Computed values

We ran transition-state theory on r2SCAN+rVV10 with PBEsol's prefactor on a single Mo adatom at a B step (with a triangular microfacet) of Pd(111) (remark: this method missed its lab check on barriers; the adatom is metastable, as it's lower once it enters or rearranges the surface; functionals disagree on its spin; the slab's magnetism may be an artefact) and found that its k_terrace per path for hopping (T = 25 °C) is 1.3e+11 s⁻¹.
When a single Zn adatom at a B step (with a triangular microfacet) of Ru(0001) is calculated with transition-state theory on r2SCAN+rVV10 with PBEsol's prefactor (remark: this method missed its lab check on barriers; the program warned about an electronic state; the slab's magnetism may be an artefact), the k_terrace per path for hopping (T = 25 °C) is 3.2e+10 s⁻¹ and the k_terrace per path for hopping (T = 100 °C) is 7.3e+10 s⁻¹.
We ran transition-state theory on PBEsol on an isolated Zn adatom at the A step of stepped Hf(0001) (square microfacet) (remark: the same calculation in r2SCAN+rVV10 missed its lab check on barriers; only a scale, as the barrier is under 3 kT) and found that its k_terrace per path for hopping (T = 400 °C) is 1.7e+11 s⁻¹.
We ran transition-state theory on r2SCAN+rVV10 on an adsorbed Hf monomer at a type-B step (triangular microfacet) on Ir(111) (remark: this method missed its lab check on barriers; the program warned about an electronic state) and found that its k_terrace per path for hopping (T = 25 °C) is 100000 s⁻¹, its k_terrace per path for hopping (T = 100 °C) is 3e+06 s⁻¹, its k_terrace per path for hopping (T = 250 °C) is 1.4e+08 s⁻¹ and its k_terrace per path for hopping (T = 400 °C) is 1.2e+09 s⁻¹.